First-principles data

chalcopyrite MgSiP$_{2}$
functional: DFT-PBEsol
frequency of the lowest Γ-point optical mode (negative values denote imaginary frequencies): 114.7 cm^-1
lattice thermal conductivity at 300 K, averaged over x, y and z: 17.89 W/m-K
lattice thermal conductivity perpendicular to the c axis at 300 K: 18.52 W/m-K
lattice contribution to the c-axis thermal conductivity at 300 K: 16.61 W/m-K
κ$_{l}$,avg (300 K, no isotope scattering): 18.24 W/m-K

InGa$_{4}$N$_{2}$As$_{3}$ [R3m], external pressure of 1.5 GPa
functional: optB88-vdW
theoretical E$_{gap}$: 0.00 eV

rhombohedral strontium hexafluorosilicate [#148], on the lattice of CaSiF6
functional: r²SCAN+D3(BJ)-ATM
frequency of the lowest Γ-point optical mode (negative values denote imaginary frequencies): 114.6 cm^-1
mean high-frequency relative permittivity: 1.996
orientationally averaged refractive index in the long-wavelength limit: 1.413
birefringence n$_{∥}$ − n$_{⊥}$ relative to the optic axis: -0.002

Ca$_{2}$BrF$_{3}$ [Pn$\bar{3}$m]
functional: DFT-r2SCAN
remark: doubtful: the cell and its end members may not have kept one structure
mixing energy relative to CaF$_{2}$ and CaBr$_{2}$ in the Fm$\bar{3}$m structure: 389.9 meV atom⁻¹

HfNbV$_{4}$ [F$\bar{4}$3m]
functional: DFT-PBEsol
bulk modulus B: 178 GPa

Bi2S2Se [R-3m], +1.6% uniaxial strain along [1-100], other dimensions held
functional: HSE06+D3(BJ)
frequency of the lowest Γ-point optical mode (negative values denote imaginary frequencies): 43.99 cm^-1

AlB$_{3}$P$_{2}$Sb$_{2}$ [Cmm2]
functional: DFT-r2SCAN
remark: without LO-TO splitting
highest-frequency Γ mode without LO–TO splitting: 634 cm^-1

InAl$_{2}$NAs$_{2}$ [I$\bar{4}$m2], biaxial ε$_{∥}$ = +1%, (001) plane
functional: SevenNet-0 (machine-learned potential)
ΔE vs. the undeformed cell: 0.922 meV atom⁻¹
mean in-plane normal stress in the tension-positive convention: 0.808 GPa

NbRhIr2 [P4/mmm]
functional: SevenNet-l3i5 (machine-learned potential)
polycrystalline shear modulus in the Voigt-Reuss-Hill approximation: 88.67 GPa
E$_{VRH}$: 241.3 GPa
elastic stiffness constant C$_{11}$: 387.4 GPa
elastic stiffness constant C$_{12}$: 232.2 GPa
elastic stiffness constant C$_{13}$: 244.9 GPa
elastic stiffness constant C$_{33}$: 373.0 GPa

InB$_{2}$N$_{2}$P [I$\bar{4}$m2]
functional: vdW-DF2
average volume per atom: 11.5 Å³/atom

AgTaCl$_{6}$ [R$\bar{3}$], external pressure of 1.5 GPa
functional: DFT-HSE06
remark: without LO-TO splitting
highest-frequency Γ mode without LO–TO splitting: 389 cm^-1

Ga$_{2}$BiSbO$_{8}$ [Cmmm]
functional: DFT-PBEsol
enthalpy of formation: -1.46 eV per atom

GaAl$_{3}$N$_{3}$P [Amm2]
functional: DFT-PBEsol
enthalpy of formation: -0.84 eV per atom

SrAgO$_{2}$ [P4/mmm]
functional: PET-OMAD-S (machine-learned potential)
elastic stiffness constant C$_{44}$: 23.98 GPa
Poisson's ratio ν$_{H}$ in the Hill approximation: 0.294
polycrystalline longitudinal elastic wave velocity v$_{l}$: 4.986 km s⁻¹
aggregate shear-wave velocity V$_{S}$: 2.691 km s⁻¹
θ$_{D}$ from the mean sound velocity: 366.7 K

Ti2VPd [P42/mmc]
functional: DFT-r2SCAN
mass per unit volume: 6.944 g/cm^3
⟨d$_{NN}$⟩: 2.520 Å
a-axis lattice constant: 4.972 Å
cell parameter along the c axis: 4.898 Å
avg. NN distance at the Pd site (12 neighbors): 2.765 Å

Mg$_{2}$CdSe$_{2}$Te [Cmc2$_{1}$], [100] axis strained uniaxially by -2%
functional: DD-RSH-CAM+SOC
theoretical E$_{gap}$: 3.13 eV

Li$_{6}$OTe$_{2}$ [Fm$\bar{3}$m]
functional: GW (G0W0 from HSE06)
theoretical E$_{gap}$: 2.29 eV

Zn$_{3}$Ga$_{2}$Se$_{6}$ [R3], [0001] axis strained uniaxially by +1%
functional: DFT-PBEsol
remark: without LO-TO splitting
highest-frequency Γ mode without LO–TO splitting: 248 cm^-1

triclinic Cd₂MgPbTeSSe₂ [P1]
functional: DFT-PBEsol
polycrystalline shear modulus in the Voigt-Reuss-Hill approximation: 10.69 GPa
E$_{VRH}$: 28.68 GPa
ω$_{max}$(Γ) of the simulation cell: 317.7 cm^-1
mixing energy relative to PbCd$_{3}$TeSSe$_{2}$ and PbMg$_{3}$TeSSe$_{2}$ in the Cm structure: 1.102 meV atom⁻¹
Poisson's ratio ν$_{H}$ in the Hill approximation: 0.342
polycrystalline longitudinal elastic wave velocity v$_{l}$: 2.839 km s⁻¹

orthorhombic AlInGa₂O₄F₄ [Amm2]
functional: SevenNet-0 (machine-learned potential)
average volume per atom: 12.5 Å³/atom

CsNaZn$_{2}$P$_{2}$ [P$\bar{3}$m1]
functional: mBJ
m$_{h}$* (harmonic average over directions): 0.312 m_0

Mg$_{2}$Cd$_{2}$ZnTe$_{5}$ [R3m]
functional: PET-OMAD-S (machine-learned potential)
remark: without LO-TO splitting
highest-frequency Γ mode without LO–TO splitting: 272 cm^-1

Ti$_{2}$MoGe$_{2}$ [C2/m]
functional: PET-MAD-S 1.6 (machine-learned potential)
remark: doubtful: the cell is unstable against strain in DFT
polycrystalline shear modulus in the Voigt-Reuss-Hill approximation: 44.44 GPa
E$_{VRH}$: 119.8 GPa
Poisson's ratio ν$_{H}$ in the Hill approximation: 0.348
polycrystalline longitudinal elastic wave velocity v$_{l}$: 5.207 km s⁻¹
aggregate shear-wave velocity V$_{S}$: 2.512 km s⁻¹
θ$_{D}$ from the mean sound velocity: 334.4 K

half-Heusler HfIrBi
functional: RPA@r²SCAN
enthalpy of formation: -0.66 eV per atom

Zr$_{2}$VFe$_{3}$ [R$\bar{3}$m], external pressure of 16 GPa
functional: DFT-PBEsol
remark: without LO-TO splitting
highest-frequency Γ mode without LO–TO splitting: 381 cm^-1

Ti3NbC [Pm-3m]
functional: vdW-DF3-opt2
DOS near E$_{F}$ (about ±0.4 eV): 1.044 states/eV per atom

CuHg$_{2}$GaS$_{4}$ [I$\bar{4}$]
functional: HISS
theoretical E$_{g}$ (direct): 1.581 eV
m$_{h}$* (harmonic average over directions): 0.356 m_0

Li$_{2}$TlI$_{3}$ [P$\bar{4}$m2]
functional: DFT-PBEsol
bulk modulus B: 18 GPa

Mg6Rh2Pd [P-3m1]
functional: MACE-MPA-0 (machine-learned potential)
elastic stiffness constant C$_{44}$: 26.33 GPa
Poisson's ratio ν$_{H}$ in the Hill approximation: 0.309
polycrystalline longitudinal elastic wave velocity v$_{l}$: 4.858 km s⁻¹
aggregate shear-wave velocity V$_{S}$: 2.554 km s⁻¹
θ$_{D}$ from the mean sound velocity: 329.5 K

Ti$_{5}$Nb [P$\bar{6}$2m]
functional: DFT-r2SCAN
DOS near E$_{F}$ (about ±0.2 eV): 1.363 states/eV per atom

NaAgCdSiO$_{4}$ [I$\bar{4}$]
functional: SevenNet-l3i5 (machine-learned potential)
elastic stiffness constant C$_{44}$: 22.01 GPa
Poisson's ratio ν$_{H}$ in the Hill approximation: 0.374
polycrystalline longitudinal elastic wave velocity v$_{l}$: 4.886 km s⁻¹
aggregate shear-wave velocity V$_{S}$: 2.192 km s⁻¹
θ$_{D}$ from the mean sound velocity: 302.5 K

Sn2Zn2Se3Te [Cm]
functional: DFT-r2SCAN
remark: without LO-TO splitting
highest-frequency Γ mode without LO–TO splitting: 213 cm^-1